- amorphous Ga-Zn oxide (Ga:Zn = 1:1), O atom (of a hydroxyl; neighbours Ga at 2.05 Å (which has 3 O), Zn at 2.08 Å (4 O), Ga at 2.15 Å (5 O); H at 0.967 Å; 0.97 Å from the defect) at interstitial H (charge -1; as a hydroxyl; nearest metals Ga at 2.5 Å, Ga at 2.6 Å, Zn at 2.6 Å, Zn at 2.9 Å and Zn at 3.4 Å): r2SCAN (remark: not checked against measurements; a learned potential made the glass; metals trap two of the electrons; includes a lasting rearrangement of the glass; without the cell's charged background, about 0.2 eV higher per unit of positive charge; with the core hole its sign may differ) initial-state O 1s binding energy relative to the average for oxygen in the defect-free film 0.77 eV, O 1s binding energy shift in the initial-state approximation, relative to the same atom without the defect 1.28 eV
- HF2⁻-induced splitting of Si(OH)2F-OSiH3 (SiO2 model cluster) at its Si–O bond under aqueous conditions, 1 M etchant, no further explicit water, associative path: r2SCAN-D4/SMD//B3LYP-D4 (remark: this method missed its lab check; the change with temperature is unreliable; with so few waters the barrier may be far off) log10 of the Eyring rate constant per bond (s⁻¹) at 80 °C and 1 M etchant 7.6
- a-Ga-Zn-O (cation ratio Ga:Zn = 1:5), O atom (bonded to 1 Ga and 3 Zn at 1.85 to 2.23 Å), defect-free, melt-quenched sample 4: r2SCAN (remark: such values missed their lab check; a learned potential made the glass) C_Q(¹⁷O) 3.90 MHz, electric-field-gradient (EFG) asymmetry η 0.23
- N substituting for O at the (101) twin boundary in monoclinic HfO2, substituting for O 0.2 Å from the boundary plane, charge -1, one solute atom per 0.82 nm²: r2SCAN (remark: not checked against measurements; no finite-size charge correction) energy of the segregated solute minus that of the solute on a substitutional site in bulk HfO2 0.11 eV
- amorphous In-Ga-Zn oxide (In:Ga:Zn = 3:1:2), O atom (bonded to 3 In and 1 Zn; 3.23 Å from the defect) at an O vacancy with one H 4.4 Å away (charge -1; as H on metal; the missing O was bonded to 3 In; the metals nearest to the vacant site are In at 1.5 Å, In at 2.2 Å, Ga at 2.5 Å, In at 2.7 Å and In at 3.5 Å): r2SCAN (remark: such values missed their lab check; a learned potential made the glass; it may ionize in a larger cell; metals trap two of the electrons, and in HSE06 such forms are almost never as stable as charge +1; includes a lasting rearrangement of the glass) C_Q(¹⁷O) 2.42 MHz, electric-field-gradient (EFG) asymmetry η 0.81
- α-cristobalite SiO2 (101) with silanol number αOH = 4.9 nm⁻² (single silanols), Cl atom (in Cl3HMoO2; bonded to Mo; accepting 2 H bonds from O; one of 2 alike) of the adsorbed product of the step O-MoCl4* + H2O2 → O-MoCl3(OOH)* + HCl (earlier: MoCl5 binds at O-H and loses Cl as HCl), 0.61 nm⁻² coverage: HSE06 ΔSCF on r2SCAN+rVV10 geometries (remark: its lab check passed, but had no case like this; the product may have lower forms) Cl 2p3/2 core-level binding energy (CLBE, from the surface's pre-adsorption vacuum level, aligned to one measured peak) 204.67 eV
- wurtzite AlN in P63mc, S on N's site next to Zr on Al's site, charge +1, spin 1/2, about Cs symmetry, nucleus: Al with 3 N at 1.85 to 1.86 Å and 1 S at 2.20 Å, 3.83 Å from the atom with the most spin: DD-PBE0 on HSE06 geometries (remark: the isotropic part lacks core polarization) a_iso(²⁷Al) 31.7 MHz, axial part b of the aluminum-27 hyperfine interaction (A∥ = A_iso + 2b) 2.83 MHz
- a-In-Zn-O (cation ratio In:Zn = 5:1), O atom (bonded to 3 In at 2.08 to 2.10 Å) (the higher in coupling of 2 such), defect-free, melt-quenched sample 3: HSE06 on r2SCAN geometries (remark: such values missed their lab check; a learned potential made the glass; the sign means little, as η is near 1) C_Q(¹⁷O) 2.98 MHz
- Hf0.5Zr0.5O2:Sc,H (P21/c monoclinic) with 6.25% cation-site Sc and 3.12% anion-site H, cell and ions relaxed to zero stress, single Hf15Zr15Sc2O62H2 SQS cell: r2SCAN (remark: not checked against measurements) minimum pseudocubic lattice parameter 5.137 Å, median of the three pseudocubic lattice parameters 5.187 Å, longest pseudocubic lattice parameter 5.311 Å
- clean (111) surface of copper, Zr atom (bonded to 4 N, and to Cu of the surface) of intact adsorbed Zr(NEtMe)4, 0.67 nm⁻² coverage: PBEsol ΔSCF on r2SCAN+rVV10 geometries (remark: not checked against measurements; less sure for a transition metal in a compound) core-level Zr 3d5/2 binding-energy shift (relative to Zr bonded to 4 N in gaseous Zr(NEtMe)4, after adding the adsorbate-free surface's work function) 0.27 eV
- 3C polytype of SiC (F-43m) in which magnesium substitutes for 1.56% of the carbon atoms (7.6×10²⁰ dopants per cm³), non-SOC calculation, ordered array of charge-neutral dopants, undoped r2SCAN cell parameters, dopant point group 3m: r2SCAN (remark: not checked against measurements; another form is close in energy, and other methods may prefer it; one dopant per cell can't show mixed charge states) free-carrier-to-dopant ratio n_free/N_dop (carriers in host bands) 0.00
- vanadium disilicide in #180, C40 structure, (11-21)[-12-1-3] shear, all other stress components relaxed: r2SCAN true shear stress at a shear strain of 21% 23.1 GPa, true shear stress at a shear strain of 22.8% 23.0 GPa, true shear stress at a shear strain of 24.5% 22.1 GPa
- a-In-Ga-O (cation ratio In:Ga = 2:1), O atom (neighbours Ga at 2.07 Å (which has 5 O), In at 2.15 Å (6 O), In at 2.23 Å (5 O), In at 2.30 Å (6 O)), defect-free, melt-quenched sample 5: HSE06 ΔSCF on r2SCAN geometries (remark: not checked against measurements; a learned potential made the glass) XPS chemical shift ΔEb of the O 1s level relative to its mean in the defect-free film 0.20 eV
- cleavage of the Si–O bond in the Ti silicate model cluster SiF3-OTi(OH)3 by aqueous HF2⁻, with 3 extra explicit water molecules and 1 M etchant, via an associative route: ωB97M-V/C-PCM//B3LYP-D4 (remark: this method missed its lab check; includes the metal's uptake of water; the metal may hold too few waters; forms with a further bridge, which can be much lower, were left out) Gibbs free energy of association of the separated reactants into the reactant complex at 25 °C -4.6 kJ/mol, ΔG_TS1 referenced to the separate reactants (Si–F bond making and H transfer, T = 25 °C) 19.7 kJ/mol, Gibbs energy change from the separated reactants to the first intermediate (adduct) at 25 °C -33.7 kJ/mol, ΔG_TS2 relative to the free reactants (Si-F bond forming, T = 25 °C) -1.2 kJ/mol, ΔG(separated reactants → adduct Int2) at 25 °C -55.7 kJ/mol, ΔG(separated reactants → TS3) at 25 °C with 3 H transfers in TS3 14.9 kJ/mol
- a single Ru adatom at an A step (with a square microfacet), with Co in every third site of its edge, of Ru(0001): PBEsol (remark: the same calculation in r2SCAN+rVV10 missed its lab check on barriers; a lower route may have been missed; functionals disagree on its spin; the added element's arrangement is assumed) edge-diffusion activation barrier at the lower step edge (hop mechanism) 1.461 eV, energy barrier for an adatom at the upper step edge to descend by exchange with a step-edge atom 0.677 eV
- amorphous form of InGaZnO4, O atom (neighbours Zn at 1.95 Å (which has 4 O), Zn at 1.98 Å (3 O), In at 2.08 Å (5 O), Zn at 2.23 Å (5 O); 2.74 Å from the defect) at an O vacancy with one H 4.2 Å away (charge -1; as H on metal; the missing O was bonded to 2 In, 1 Ga and 1 Zn; the metals nearest to the vacant site are In at 1.6 Å, In at 2.0 Å, Zn at 2.2 Å, Ga at 3.3 Å and Ga at 3.4 Å): r2SCAN (remark: such values missed their lab check; a learned potential made the glass; metals trap two of the electrons, and in HSE06 such forms are almost never as stable as charge +1) C_Q(¹⁷O) 2.24 MHz, electric-field-gradient (EFG) asymmetry η 0.65
- Si(100)-(2×1):Br with one Br on each dimer atom, etch step (*Si)2(*SiBr)SiBr + Cl(g) → (*Si)2SiBrCl + *SiBr• (Cl• breaking the Si-Si dimer bond), surface area of 1.18 nm² per cell: rev-vdW-DF2//r2SCAN+rVV10 (remark: not checked against measurements; without the halogen atom's spin-orbit coupling) E_ads before reaction (negative = bound) -0.60 eV, product energy with respect to the separated reactants -1.13 eV, energy change of reaction from isolated reactants to product, best site found -1.28 eV
- gas-phase dissociative ionization e⁻ + Se(OiPr)2 → Se(OiPr)⁺ + OiPr + 2 e⁻: B2GP-PLYP-D3(BJ)//ωB97X-D3(BJ) (remark: not checked against measurements) thermochemical reaction threshold ΔE(0 K) 10.79 eV
- clean (0001) surface of cobalt, O atom (bonded to 3 Co of the surface) of the adsorbed product of the step OH* → O* + H* (earlier: OH is adsorbed alone), 1.19 nm⁻² coverage: PBEsol ΔSCF on r2SCAN+rVV10 geometries (remark: not checked against measurements; the product may have lower forms) shift in O 1s core ionisation energy (binding energy plus adsorbate-free surface work function) relative to oxygen attached to 2 H in H2O gas -5.14 eV
- O_i near the a-Al2O3/a-In3GaZn2O8 interface, 1.4 Å from interface 2 inside amorphous Al2O3, coordinated by 1 Al + 2 O in the +2 charge state and by 3 Al + 1 In in the -2 state: HSE06 (remark: one site in one model) net spin moment of the cell at charge +1 1 μ_B, minimum bond length at the O atom (O–O bond), charge state +1 1.308 Å, IAO partial charge on O (charge state +1) -0.17 e, peak single-atom spin from Hirshfeld population analysis, on O, in the +1 charge state 0.48 μ_B
- wurtzite ZnO in P63mc, Cu on Zn's site next to S on O's site, charge 0, spin 1/2, about Cs symmetry, nucleus: O with 4 Zn at 1.98 to 1.99 Å, 2.85 Å from the atom with the most spin: PBEsol on HSE06 geometries isotropic ¹⁷O hyperfine constant A_iso -6.62 MHz, ¹⁷O anisotropic HFCC A_aniso (A∥ = A_iso + 2A_aniso) -1.29 MHz, ¹⁷O quadrupolar coupling constant CQ 0.43 MHz, spin-up minus spin-down electron count in the atom's Voronoi cell 0.009 electrons
- gaseous BBr3(NHMe2), name: tribromo(dimethylamine)boron: ωB97M-V//ωB97X-D3(BJ) energy of the optimised cation relative to the vertically ionised molecule -0.51 eV
- AlF3 in amorphous form, reaction Al* + 3 F* + 2 NH3(g) → Al vacancy + AlF3(NH3)2(g) at a top Al atom (originally bonded to 5 F), surface area of 1.39 nm² per cell: RPBE//r2SCAN+rVV10 (remark: not checked against measurements; one site of one small amorphous model) overall ΔE per removed atom 0.32 eV
- solid Os3(CO)10H2, molecular crystal, space group P-1, 2 formula units per primitive cell: rev-vdW-DF2 (remark: this method missed its lab check on differences between like compounds; this functional's sublimation energies depend on the pseudopotentials) vibrationless sublimation energy Δ_subE at 0 K 104.3 kJ/mol, heat of sublimation at 298 K 99.4 kJ/mol, negative of the intermolecular contribution to the lattice energy (−U_inter) 109.1 kJ/mol, energy of the gas-phase optimised molecule relative to the isolated molecule in its crystal conformation -4.8 kJ/mol
- wurtzite gallium nitride in #186, pair made of germanium incorporated on the gallium sublattice and lithium incorporated on the gallium sublattice, charge 0, spin 1/2, about Cs symmetry, nucleus: Li with 3 N at 1.95 to 2.01 Å, part of the defect, 2.43 Å from the atom with the most spin: DD-PBE0 on HSE06 geometries contact hyperfine coupling to the lithium-7 nucleus -6.03 MHz, anisotropic ⁷Li hyperfine constant b (A∥ = a + 2b) 2.49 MHz, nuclear quadrupole coupling constant of lithium-7 -0.37 MHz, spin-up minus spin-down electron count in the atom's Voronoi cell 0.021 electrons
- MgO in Fm-3m, Al on Mg's site next to B on Mg's site, charge +1, spin 1/2, about Cs symmetry, nucleus: O with 5 Mg at 1.96 to 2.05 Å, 2.76 Å from the atom with the most spin: HSE06 p-orbital spin population in the atom's PAW sphere 0.020 electrons
- PbZr0.5Ti0.5O3(001) slab in the tetragonal P4mm phase between two O-terminated RuO2(101) contacts held at equal potential, 11 cation planes thick, ending in (Zr,Ti)O2, ordered alloy, rutile RuO2 strained to fit the film, abrupt single-domain model, planes counted from the interface that the polarization points away from: r2SCAN+rVV10 (remark: not checked against measurements; the electrode is strained by up to 5.5%; an electrode reconstructed) out-of-plane component of the cation–anion relative polar displacement for cation layer 1 0.35 Å, out-of-plane component of the cation–anion relative polar displacement for cation layer 2 0.43 Å, out-of-plane component of the cation–anion relative polar displacement for cation layer 3 0.27 Å, out-of-plane component of the cation–anion relative polar displacement for cation layer 4 0.36 Å, out-of-plane component of the cation–anion relative polar displacement for cation layer 5 0.27 Å, out-of-plane component of the cation–anion relative polar displacement for cation layer 6 0.36 Å
- hafnon (hafnium silicate), pair made of aluminum incorporated on the silicon sublattice and an oxygen vacancy defect, charge state +1: r2SCAN Bader charge on a single O atom at 1.7 Å from the defect centre -1.46 e, 2-atom average of the O net atomic charge (Bader) at 1.9 Å from the defect center -1.42 e, Bader charge on a single Hf atom at 2.8 Å from the defect centre 2.73 e, 2-atom average of the O net atomic charge (Bader) at 3.0 Å from the defect center -1.48 e, Bader charge on a single O atom at 3.2 Å from the defect centre -1.59 e, Bader charge on a single Hf atom at 3.3 Å from the defect centre 2.71 e
- the reaction SiCl2* → SiCl* + Cl* on Co/Si-terminated CoSi2(110): rev-vdW-DF2 (remark: not checked against measurements) reaction energy with each species adsorbed separately -0.48 eV
- splitting of surface-bound N2H4 into surface-bound NH2NH and H on the iridium (211) surface already carrying 1.6 cyclopentadienyl ligands per square nanometer, in-plane cell area 1.82 nm²: r2SCAN+rVV10//rev-vdW-DF2 (remark: the same calculation in rev-vdW-DF2 missed its lab check on clean surfaces' barriers; any barrier to entering the layer is left out) TS energy vs. gas-phase reactant -1.23 eV
- H_i near the a-La2O3/a-SiO2 interface, at a depth of 2.8 Å in amorphous La2O3 from interface 1, bonded to 1 La + 1 O for q = +1 and to 4 La for q = -1: r2SCAN (remark: one site in one model; shallow levels aren't counted; its depth differs with its charge) lowest-formation-energy charge state with the Fermi level at the valence band edge of amorphous La2O3 1 e, charge state of lowest formation energy at the conduction band minimum of amorphous La2O3 -1 e
- 4H-silicon carbide in #186, pair made of scandium incorporated on the silicon sublattice and the carbon self-interstitial, 4H polytype, charge -2, spin 1/2, on the quasi-cubic site of Si, about Cs symmetry, nucleus: C with 4 Si at 1.86 to 1.94 Å, 2.69 Å from the atom with the most spin, mean of 2 alike: HSE06 principal ¹³C hyperfine coupling constant of smallest magnitude 34.6 MHz, ¹³C hyperfine principal value A2 (intermediate in magnitude) 34.6 MHz, largest-magnitude principal value of the ¹³C hyperfine tensor 42.8 MHz, core-polarization contribution to the ¹³C isotropic hyperfine coupling constant -2.02 MHz